Simulation summary

Within LC-ωPBE-D3(BJ)/SMD//B3LYP-D4, the aqueous cleavage of the Si-Br bond of Si(SiH3)3-Br (a cluster model of silicon after a halogen's etch) by water (helped by F⁻) (3 further explicit waters, etchant at 1 mol/L, associative path) (remark: this method missed its lab check; rough, as its top isn't a saddle) is found to have an overall free-energy barrier ΔG‡ (25 °C, largest climb from the reactants or any earlier minimum) of 31.0 kJ mol⁻¹ and a decadic logarithm of the Eyring–Polanyi rate per bond in s⁻¹ at 25 °C with etchant at 1 mol dm⁻³ of 7.4.
acidic Si–O hydrolysis (cluster: SiF$_3$-OSi(OSiH$_3$)$_3$, model for: SiO$_2$, etchant: aq. H$_3$O⁺) (3 further explicit waters, etchant at 1 mol/L, associative path) was studied in PBE0-D3(BJ)/SMD//B3LYP-D4 (remark: this method missed its lab check; probably too high, as the hydronium must stay beside the bond), where its overall free-energy barrier ΔG‡ (25 °C, largest climb from the reactants or any earlier minimum) equals 67.9 kJ mol⁻¹ and its decadic logarithm of the Eyring–Polanyi rate per bond in s⁻¹ at 25 °C with etchant at 1 mol dm⁻³ equals 0.9.
attack by HF(aq) on the SiON model cluster Si(OSiH$_3$)$_2$(NH$_2$)-NHSiH$_3$ with rupture of the Si–N bond (3 further explicit waters, etchant at 1 mol/L, a second alternative to the lowest path found, associative path) was studied in LC-ωPBE-D3(BJ)/SMD//B3LYP-D4 (remark: this method missed its lab check; ωB97M-V's Si-N barriers are far below those from measured etch rates), where its overall free-energy barrier ΔG‡ (25 °C, largest climb from the reactants or any earlier minimum) equals 69.6 kJ mol⁻¹.
Within ωB97M-V/C-PCM//B3LYP-D4, the aqueous cleavage of the Si-N bond of Si(SiH3)(NH2)2-NHSiH3 (a cluster model of silicon-rich nitride) by HF (3 further explicit waters, etchant at 1 mol/L, an alternative to the lowest path found, associative path) (remark: this method missed its lab check; ωB97M-V's Si-N barriers are far below those from measured etch rates) is found to have an overall free-energy barrier ΔG‡ (25 °C, largest climb from the reactants or any earlier minimum) of 81.3 kJ mol⁻¹.
Within ωB97M-V/SMD//B3LYP-D4, the aqueous reaction of water with the GeSn model cluster GeF$_3$-SnH$_3$ that breaks the Ge–Sn bond (3 further explicit waters, in pure water, an alternative to the lowest path found, associative path) (remark: this method missed its lab check) is found to have an overall free-energy barrier ΔG‡ (25 °C, largest climb from the reactants or any earlier minimum) of 176.7 kJ mol⁻¹.
Within ωB97M-V/SMD//B3LYP-D4, the aqueous cleavage of the Si-O bond of Si(CH3)3-OH (a cluster model of a low-k organosilicate) by F⁻ (3 further explicit waters, etchant at 1 mol/L, associative path) (remark: this method missed its lab check) is found to have an overall free-energy barrier ΔG‡ (25 °C, largest climb from the reactants or any earlier minimum) of 96.4 kJ mol⁻¹, a decadic logarithm of the Eyring–Polanyi rate per bond in s⁻¹ at 25 °C with etchant at 1 mol dm⁻³ of -4.1 and a log k$_2$ (Eyring, per bond, k$_2$ in M⁻¹ s⁻¹, 25 °C, infinite dilution) of -4.1.
Si–O bond cleavage in the low-k organosilicate cluster model Si(CH$_3$)$_3$–OSiH$_3$ by OH⁻ with N(CH$_3$)$_4$⁺ in aqueous solution (3 further explicit waters, etchant at 1 mol/L, its parts already together, associative path) was studied in ωB97M-V/SMD//B3LYP-D4 (remark: this method missed its lab check), where its overall free-energy barrier ΔG‡ (25 °C, largest climb from the reactants or any earlier minimum) equals 68.4 kJ mol⁻¹ and its log10 of the reaction rate per bond in 1/s from the Eyring equation at 25 °C with the preassociated etchant complex at 1 M equals 0.8.
the aqueous cleavage of the Ge-Ge bond of GeH3-GeH3 (a cluster model of germanium) by OH⁻ (3 further explicit waters, etchant at 1 mol/L, direct path with no adduct) was studied in LC-ωPBE-D3(BJ)/SMD//B3LYP-D4 (remark: this method missed its lab check; ωB97M-V's barriers for Ge and SiGe are far above those from measured etch rates), where its overall free-energy barrier ΔG‡ (25 °C, largest climb from the reactants or any earlier minimum) equals 114.1 kJ mol⁻¹ and its decadic logarithm of the Eyring–Polanyi rate per bond in s⁻¹ at 25 °C with etchant at 1 mol dm⁻³ equals -7.2.
the aqueous oxidation of the Ge-Si bond of Ge(SiH3)(OH)2-SiH3 (a cluster model of SiGe) by HO2⁻ (2 further explicit waters, etchant at 1 mol/L, an alternative to the lowest path found, multistep oxidation) was studied in r2SCAN-D4/SMD//B3LYP-D4 (remark: this method missed its lab check; rough, as a constrained structure stands in for a saddle; ωB97M-V's barriers for Ge and SiGe are far above those from measured etch rates), where its overall free-energy barrier ΔG‡ (25 °C, largest climb from the reactants or any earlier minimum) equals 30.0 kJ mol⁻¹.
Within ωB97M-V/C-PCM//B3LYP-D4, the aqueous cleavage of the Si-N bond of Si(OSi(OH)3)(OH)2-NHSiH3 (a cluster model of nitride with silica on it) by HF2⁻ (3 further explicit waters, etchant at 1 mol/L, an alternative to the lowest path found, associative path) (remark: this method missed its lab check; ωB97M-V's Si-N barriers are far below those from measured etch rates) is found to have an overall free-energy barrier ΔG‡ (25 °C, largest climb from the reactants or any earlier minimum) of 42.9 kJ mol⁻¹.
H$_2$SO$_4$-facilitated water attack on cluster-modeled SiO$_2$ (Si(OH)$_2$F-OSi(OH)$_3$) with Si-O bond rupture in an aqueous medium (3 further explicit waters, etchant at 1 mol/L, its parts already together, associative path) was studied in ωB97M-V/SMD//B3LYP-D4 (remark: this method missed its lab check), where its overall free-energy barrier ΔG‡ (25 °C, largest climb from the reactants or any earlier minimum) equals 63.2 kJ mol⁻¹ and its log10 of the reaction rate per bond in 1/s from the Eyring equation at 25 °C with the preassociated etchant complex at 1 M equals 1.7.
Within r2SCAN-D4/SMD//B3LYP-D4, the aqueous cleavage of the Si-N bond of Si(NH2)2(OH)-NHSiH3 (a cluster model of silicon nitride) by HF with H3PO4 (3 further explicit waters, etchant at 1 mol/L, its parts already together, an alternative to the lowest path found, associative path) (remark: this method missed its lab check; ωB97M-V's Si-N barriers are far below those from measured etch rates) is found to have an overall free-energy barrier ΔG‡ (25 °C, largest climb from the reactants or any earlier minimum) of 64.8 kJ mol⁻¹.
Si–N bond cleavage by HF together with H$_3$O⁺ in the silicon nitride cluster model SiF$_3$-NHSiH$_3$ in aqueous solution (3 further explicit waters, etchant at 1 mol/L, its parts already together, associative path) was studied in r2SCAN-D4/SMD//B3LYP-D4 (remark: this method missed its lab check; rough, as its top isn't a saddle; ωB97M-V's Si-N barriers are far below those from measured etch rates), where its overall free-energy barrier ΔG‡ (25 °C, largest climb from the reactants or any earlier minimum, even an off-pathway one) equals 54.9 kJ mol⁻¹ and its log10 of the reaction rate per bond in 1/s from the Eyring equation at 25 °C with the preassociated etchant complex at 1 M equals 3.2.
Within PBE0-D3(BJ)/SMD//B3LYP-D4, the aqueous cleavage of the Ga-O bond of [Ga(OH)3-OSi(OH)3]⁻ (a cluster model of a silicate of Ga) by HF2⁻ (3 further explicit waters, etchant at 1 mol/L, an alternative to the lowest path found, a path on which the metal first binds the new group) (remark: this method missed its lab check; continuum solvation is poor at so high a charge; the metal has fewer neighbors than in many solids, so may react far more easily than its film; the metal may hold too few waters; ωB97M-V's barriers on metals are below measured ones; forms with a further bridge, which can be much lower, were left out) is found to have an overall free-energy barrier ΔG‡ (25 °C, largest climb from the reactants or any earlier minimum) of 40.4 kJ mol⁻¹.
Within PBE0-D3(BJ)/SMD//B3LYP-D4, the cleavage of the Si–Si bond in the Si cluster model Si(SiH$_3$)F$_2$-SiH$_3$ by aqueous H$_2$F$_3$⁻ (3 further explicit waters, etchant at 1 mol/L, an alternative to the lowest path found, associative path) (remark: this method missed its lab check; rough, as a constrained structure stands in for a saddle) is found to have an overall free-energy barrier ΔG‡ (25 °C, largest climb from the reactants or any earlier minimum) of 75.8 kJ mol⁻¹.
Within PBE0-D3(BJ)/SMD//B3LYP-D4, rupture of the Al–O linkage of Al(OH)$_2$(H$_2$O)-OAl(OH)$_2$(H$_2$O) (a molecular model of Al$_2$O$_3$) in water on attack by HO$_2$⁻ (whose O–O linkage stays intact) (3 further explicit waters, etchant at 1 mol/L, a path on which the metal first binds the new group) (remark: this method missed its lab check; the metal has fewer neighbors than in many solids, so may react far more easily than its film; the metal may hold too few waters; ωB97M-V's barriers on metals are below measured ones; forms with a further bridge, which can be much lower, were left out) is found to have an overall free-energy barrier ΔG‡ (25 °C, largest climb from the reactants or any earlier minimum) of 54.5 kJ mol⁻¹ and a decadic logarithm of the Eyring–Polanyi rate per bond in s⁻¹ at 25 °C with etchant at 1 mol dm⁻³ of 3.3.
the aqueous cleavage of the Si-N bond of Si(NHSiH3)3-NH2 (a cluster model of silicon nitride) by HF with H3PO4 (3 further explicit waters, etchant at 1 mol/L, its parts already together, associative path) was studied in LC-ωPBE-D3(BJ)/SMD//B3LYP-D4 (remark: this method missed its lab check; ωB97M-V's Si-N barriers are far below those from measured etch rates), where its overall free-energy barrier ΔG‡ (25 °C, largest climb from the reactants or any earlier minimum, even an off-pathway one) equals 73.5 kJ mol⁻¹ and its log10 of the reaction rate per bond in 1/s from the Eyring equation at 25 °C with the preassociated etchant complex at 1 M equals -0.1.
aqueous-phase Hf–O bond scission by HF + H$_3$O⁺ in the HfO$_2$ model cluster Hf(OH)$_3$-OHf(OH)$_3$ (3 further explicit waters, etchant at 1 mol/L, its parts already together, a path on which the metal first binds the new group) was studied in r2SCAN-D4/SMD//B3LYP-D4 (remark: this method missed its lab check; the metal has fewer neighbors than in many solids, so may react far more easily than its film; the metal may hold too few waters; ωB97M-V's barriers on metals are below measured ones; forms with a further bridge, which can be much lower, were left out), where its overall free-energy barrier ΔG‡ (25 °C, largest climb from the reactants or any earlier minimum) equals 60.4 kJ mol⁻¹ and its log10 of the reaction rate per bond in 1/s from the Eyring equation at 25 °C with the preassociated etchant complex at 1 M equals 2.2.
Within r2SCAN-D4/SMD//B3LYP-D4, the cleavage of the Si–H bond in the silicon cluster model Si(SiH$_3$)F$_2$–H by HF in aqueous solution (3 further explicit waters, etchant at 1 mol/L, associative path) (remark: this method missed its lab check) is found to have an overall free-energy barrier ΔG‡ (25 °C, largest climb from the reactants or any earlier minimum) of 30.1 kJ mol⁻¹ and a decadic logarithm of the Eyring–Polanyi rate per bond in s⁻¹ at 25 °C with etchant at 1 mol dm⁻³ of 7.5.
Within PBE0-D3(BJ)/SMD//B3LYP-D4, the splitting of SiF$_3$-OSi(OH)$_3$ (model cluster for SiO$_2$) at its Si–O bond by aqueous HF with two etchant molecules taking part (3 further explicit waters, etchant at 1 mol/L, its parts already together, associative path) (remark: this method missed its lab check) is found to have an overall free-energy barrier ΔG‡ (25 °C, largest climb from the reactants or any earlier minimum) of 40.8 kJ mol⁻¹ and a log10 of the reaction rate per bond in 1/s from the Eyring equation at 25 °C with the preassociated etchant complex at 1 M of 5.6.
Within r2SCAN-D4/SMD//B3LYP-D4, the aqueous cleavage of the Si-H bond of Si(NH2)3-H (a cluster model of hydrogen-rich nitride or polysilazane) by OH⁻ (3 further explicit waters, etchant at 1 mol/L, associative path) (remark: this method missed its lab check) is found to have an overall free-energy barrier ΔG‡ (25 °C, largest climb from the reactants or any earlier minimum) of 55.2 kJ mol⁻¹ and a decadic logarithm of the Eyring–Polanyi rate per bond in s⁻¹ at 25 °C with etchant at 1 mol dm⁻³ of 3.1.
the aqueous cleavage of the Si-O bond of SiF3-OSiH3 (a cluster model of SiO2) by HF with H3O⁺ (3 further explicit waters, etchant at 1 mol/L, its parts already together, an alternative to the lowest path found, associative path) was studied in LC-ωPBE-D3(BJ)/SMD//B3LYP-D4 (remark: this method missed its lab check), where its overall free-energy barrier ΔG‡ (25 °C, largest climb from the reactants or any earlier minimum) equals 55.9 kJ mol⁻¹.
Within ωB97M-V/C-PCM//B3LYP-D4, Si-Si bond breaking in Si(OSiH$_3$)$_3$-SiH$_3$ (cluster model of Si with a native oxide overlayer, etchant: OH⁻, solvent: water) (3 further explicit waters, etchant at 1 mol/L, associative path) (remark: this method missed its lab check) is found to have an overall free-energy barrier ΔG‡ (25 °C, largest climb from the reactants or any earlier minimum) of 48.0 kJ mol⁻¹ and a decadic logarithm of the Eyring–Polanyi rate per bond in s⁻¹ at 25 °C with etchant at 1 mol dm⁻³ of 4.4.
the aqueous cleavage of the Si-P bond of SiH2(OH)-PH2 (a cluster model of phosphorus-doped silicon) by OH⁻ (3 further explicit waters, etchant at 1 mol/L, associative path) was studied in ωB97M-V/SMD//B3LYP-D4 (remark: this method missed its lab check), where its overall free-energy barrier ΔG‡ (25 °C, largest climb from the reactants or any earlier minimum) equals 56.6 kJ mol⁻¹, its decadic logarithm of the Eyring–Polanyi rate per bond in s⁻¹ at 25 °C with etchant at 1 mol dm⁻³ equals 2.9 and its log k$_2$ (Eyring, per bond, k$_2$ in M⁻¹ s⁻¹, 25 °C, infinite dilution) equals 5.1.
the wet-etch step in which HF$_2$⁻(aq) breaks the Ge-Ge bond of Ge(GeH$_3$)(SiH$_3$)(OH)-GeH$_3$ (cluster model of SiGe) (3 further explicit waters, etchant at 1 mol/L, an alternative to the lowest path found, direct path with no adduct) was studied in r2SCAN-D4/SMD//B3LYP-D4 (remark: this method missed its lab check; rough, as a constrained structure stands in for a saddle; ωB97M-V's barriers for Ge and SiGe are far above those from measured etch rates), where its overall free-energy barrier ΔG‡ (25 °C, largest climb from the reactants or any earlier minimum) equals 126.2 kJ mol⁻¹.
the aqueous cleavage of the Si-O bond of Si(CH2SiH3)(OH)2-OSiH3 (a cluster model of a low-k film or a silane's monolayer) by acid hydrolysis with H3O⁺ (3 further explicit waters, etchant at 1 mol/L, an alternative to the lowest path found, direct path with no adduct) was studied in ωB97M-V/SMD//B3LYP-D4 (remark: this method missed its lab check; probably too high, as the hydronium must stay beside the bond), where its overall free-energy barrier ΔG‡ (25 °C, largest climb from the reactants or any earlier minimum) equals 98.5 kJ mol⁻¹.
the aqueous cleavage of the B-O bond of [B(OH)3-OSiH3]⁻ (a cluster model of borosilicate glass) by HF with H3O⁺ (3 further explicit waters, etchant at 1 mol/L, its parts already together, dissociative path) was studied in LC-ωPBE-D3(BJ)/SMD//B3LYP-D4 (remark: this method missed its lab check), where its overall free-energy barrier ΔG‡ (25 °C, largest climb from the reactants or any earlier minimum) equals 34.9 kJ mol⁻¹ and its log10 of the reaction rate per bond in 1/s from the Eyring equation at 25 °C with the preassociated etchant complex at 1 M equals 6.7.
the aqueous cleavage of the Si-Si bond of SiH(OSiH3)2-SiH3 (a cluster model of silicon's native oxide) by F⁻ (3 further explicit waters, etchant at 1 mol/L, associative path) was studied in ωB97M-V/C-PCM//B3LYP-D4 (remark: this method missed its lab check; B3LYP-D4 and ωB97M-V disagree, so the saddle may be misplaced), where its overall free-energy barrier ΔG‡ (25 °C, largest climb from the reactants or any earlier minimum) equals 44.5 kJ mol⁻¹ and its decadic logarithm of the Eyring–Polanyi rate per bond in s⁻¹ at 25 °C with etchant at 1 mol dm⁻³ equals 5.0.
Within PBE0-D3(BJ)/SMD//B3LYP-D4, Ge-H bond oxidation by aqueous HO$_2$⁻ (SiGe cluster model GeH$_2$(SiH$_3$)-H) (3 further explicit waters, etchant at 1 mol/L, one-step oxidation) (remark: this method missed its lab check; B3LYP-D4 and ωB97M-V disagree, so the saddle may be misplaced; ωB97M-V's barriers for Ge and SiGe are far above those from measured etch rates) is found to have an overall free-energy barrier ΔG‡ (25 °C, largest climb from the reactants or any earlier minimum) of 112.4 kJ mol⁻¹ and a decadic logarithm of the Eyring–Polanyi rate per bond in s⁻¹ at 25 °C with etchant at 1 mol dm⁻³ of -6.9.
cleavage of the In–O bond by the oxygen atom of NH$_2$OH in an In(OH)$_2$(H$_2$O)-OIn(OH)$_2$(H$_2$O) cluster representing In$_2$O$_3$ in water (3 further explicit waters, etchant at 1 mol/L, a path on which the metal first binds the new group) was studied in LC-ωPBE-D3(BJ)/SMD//B3LYP-D4 (remark: this method missed its lab check; the metal has fewer neighbors than in many solids, so may react far more easily than its film; the metal may hold too few waters; ωB97M-V's barriers on metals are below measured ones; forms with a further bridge, which can be much lower, were left out), where its overall free-energy barrier ΔG‡ (25 °C, largest climb from the reactants or any earlier minimum, even an off-pathway one) equals 50.4 kJ mol⁻¹ and its decadic logarithm of the Eyring–Polanyi rate per bond in s⁻¹ at 25 °C with etchant at 1 mol dm⁻³ equals 4.0.
cleavage by OH⁻ in water of the Si–N bond of a corner SiH-NH unit in the silicon nitride cage cluster Si$_4$(NH)$_6$ with its remaining corners capped by H (3 further explicit waters, etchant at 1 mol/L, associative path) was studied in r2SCAN-D4/SMD//B3LYP-D4 (remark: this method missed its lab check; ωB97M-V's Si-N barriers are far below those from measured etch rates), where its overall free-energy barrier ΔG‡ (25 °C, largest climb from the reactants or any earlier minimum) equals 42.3 kJ mol⁻¹ and its decadic logarithm of the Eyring–Polanyi rate per bond in s⁻¹ at 25 °C with etchant at 1 mol dm⁻³ equals 5.4.
Within ωB97M-V/C-PCM//B3LYP-D4, the aqueous reaction of water with the SiO$_2$ model cluster Si(OH)$_3$-OSiF$_3$ that breaks the Si–O bond (3 further explicit waters, in pure water, an alternative to the lowest path found, associative path) (remark: this method missed its lab check) is found to have an overall free-energy barrier ΔG‡ (25 °C, largest climb from the reactants or any earlier minimum) of 96.7 kJ mol⁻¹.